Compound & Symmetry & System & Theory & Result \\
\hline
Ru3PtAl4 & Pmmm & - & OFR2 & density of states within about 0.2 eV of the Fermi level 0.532 states/eV per atom \\
WAs2 & C2/m & -1.2% biaxial strain in the (010) plane & r2SCAN+SOC & density of states within about 0.2 eV of the Fermi level 0.356 states/eV per atom \\
Ru2PtNi & No. 65 & - & vdW-DF3-opt2 & density of states within about 0.2 eV of the Fermi level 1.492 states/eV per atom; mean Fermi velocity 3.570 10⁵ m/s \\
ScCo2Al & No. 225 & - & r2SCAN+SOC & density of states within about 0.2 eV of the Fermi level 0.128 states/eV per atom \\